Simulation summary

At the SevenNet-l3i5 (machine-learned potential) level, the magnesium zirconium oxide MgZr$_2$O$_5$ [Cmcm] (remark: without LO-TO splitting) shows a highest optical phonon frequency at Γ of 686 1/cm.